First-principles data

Crystal & Symmetry & Case & Method & Re(ñ) of the film at 532 nm & k$_{film}$(532 nm) \\
\hline
barium gold oxide (BaAu$_{2}$O$_{4}$) & No. 88 & gap: HSE06, wavelength: 532, pitch: 239, height: 266 & r2SCAN with the gap of HSE06, with independent particles & 2.45 & 0.00 \\